First-principles data

monoclinic ordered InP0.4As0.6 (space group C2), Si_P defect, 1-in-6 replacement | MS0 (remark: doubtful: it includes the strain energy of another functional's geometry) | ΔE_sub 1.9 eV
La2AuGa7 (space group P-4m2), Ag substituting for Au, 1 in 4 | OFR2 (remark: doubtful: it includes the strain energy of another functional's geometry) | ΔE_sub 0.6 eV
Be12Fe (space group I4/mmm), Pt substituting for Fe, 1 in 4 | MACE-MPA-0 (machine-learned potential) | ΔE_sub -0.8 eV
NiAs-type TiSe, Ga_Ti defect, 1-in-18 replacement | r2SCAN+SOC (remark: doubtful: it includes the strain energy of another functional's geometry) | ΔE_sub 2.8 eV
AlB2-type YSi2, In_Y defect, 1-in-8 replacement | LDA (remark: doubtful: it includes the strain energy of another functional's geometry) | ΔE_sub 3.7 eV
orthorhombic MgNiO2 (space group Pmmm), Fe_Ni defect, 1-in-8 replacement | HSE06 | ΔE_sub 0.1 eV
Ti2Mo (space group I4/mmm), Hf substituting for Ti, 1 in 18 | BEEF-vdW | ΔE_sub 0.1 eV
monoclinic Sc3AsTe (space group P2_1/m), La_Sc defect (12-fold site), 1-in-18 replacement | PET-MAD-S 1.6 (machine-learned potential) | ΔE_sub -0.3 eV
hexagonal LaPtAs (space group P6_3/mmc), P_As defect, 1-in-12 replacement | PET-MAD-S 1.6 (machine-learned potential) | ΔE_sub -0.3 eV
rhombohedral Hf8C4N (space group R-3m), Si_C defect (site 1 of 2), 1-in-8 replacement | SevenNet-0 (machine-learned potential) | ΔE_sub 2.3 eV
cubic MnNi3S4 (space group P-43m), Ag_Mn defect, 1-in-4 replacement | LDA (remark: doubtful: it includes the strain energy of another functional's geometry) | ΔE_sub 5.2 eV
cubic Lu2Ir2O7 (space group Fd-3m), N_O defect (next to 4 Lu), 1-in-28 replacement | PBEsol | ΔE_sub 4.6 eV
ZnO, As_Zn defect, 1-in-24 replacement | LDA (remark: doubtful: it includes the strain energy of another functional's geometry) | ΔE_sub 3.2 eV
cubic Ba2GaSn6 (space group Fm-3m), Al_Ga defect, 1-in-4 replacement | r2SCAN | ΔE_sub 0.2 eV
tetragonal Cs2Ca2PAs (space group P4mm), La_Ca defect, 1-in-8 replacement | PET-OMat-S+D3(BJ) (machine-learned potential) | ΔE_sub 0.4 eV
orthorhombic HfPtSi (space group Pnma), Mn_Pt defect, 1-in-8 replacement | PET-OMat-S (machine-learned potential) | ΔE_sub 1.1 eV
monoclinic La3Ir8In (space group Cm), Ag_Ir defect (site 2 of 4), 1-in-24 replacement | PET-OMat-S (machine-learned potential) (remark: doubtful) | ΔE_sub 0.6 eV
Cd2Hg3Zn2Te7 (space group Cm), Cl substituting for Te (site 3 of 7), 1 in 21 | PET-OMat-S (machine-learned potential) | ΔE_sub -0.5 eV
orthorhombic B4PAsSb2 (space group Pmm2), N_As defect, 1-in-8 replacement | LDA (remark: doubtful: it includes the strain energy of another functional's geometry) | ΔE_sub 1.1 eV
MnZnGa2 (space group P4/mmm), Re substituting for Mn, 1 in 8 | MACE-MPA-0 (machine-learned potential) | ΔE_sub 0.8 eV
B1 PbS, Mg_Pb defect, 1-in-16 replacement | r2SCAN | ΔE_sub -1.4 eV
Ba3Ge2Si2 (space group Immm), As substituting for Si, 1 in 10 | N12 (remark: doubtful: it includes the strain energy of another functional's geometry) | ΔE_sub -0.2 eV
tetragonal Sn4SbAs2 (space group I-42m), Cd_Sb defect, 1-in-5 replacement | PBEsol | ΔE_sub -0.1 eV
rhombohedral TaRe3S4Te4 (space group R3m), substitutional vanadium impurity at the Ta site, 1-in-4 replacement | PET-OMAD-S (machine-learned potential) | ΔE_sub -0.1 eV
Ga2S2Te (space group I41md), Se substituting for Te, 1 in 6 | LDA (remark: doubtful: it includes the strain energy of another functional's geometry) | ΔE_sub -0.3 eV
rock-salt TiC, Cr_Ti defect, 1-in-16 replacement | r2SCAN | ΔE_sub 2.8 eV
TaPd2 (space group Immm), Ni substituting for Pd, 1 in 18 | optPBE-vdW (remark: doubtful: it includes the strain energy of another functional's geometry) | ΔE_sub 0.4 eV
Sr2AlO3H (space group I4mm), Cd substituting for Al, 1 in 9 | PET-OMAD-S (machine-learned potential) | ΔE_sub 5.9 eV
tetragonal CdIn2O4 (space group I4_1/amd), Y_Cd defect, 1-in-4 replacement | r2SCAN+D3(BJ)-ATM | ΔE_sub -4.8 eV
MoO3-II, Pd_Mo defect, 1-in-8 replacement | HSE06 (remark: doubtful: it includes the strain energy of another functional's geometry) | ΔE_sub 10.1 eV
monoclinic NbAs2 (space group C2/m), Ni_As defect (8-fold site), 1-in-24 replacement | PBEsol | ΔE_sub 2.3 eV
SrSi2-type BaSi2, Ti_Ba defect, 1-in-8 replacement | PET-OMat-S (machine-learned potential) | ΔE_sub 2.1 eV